- gaseous SF6⁻, doublet, anion of: sulfur hexafluoride: ωB97X-D3(BJ) shortest S–F bond length (central atom to ligand) 1.619 Å, largest S–F separation between centre and ligand 1.917 Å, smallest F–S–F valence angle 88 deg, widest angle at sulfur between two S–F bonds 180 deg